Computed values

With r2SCAN, we obtain for ordered Hg0.5Zn0.5GeAs2 in I-4 (elements: As and Ge) a minimum As/Ge site-exchange energy of 1.09 eV.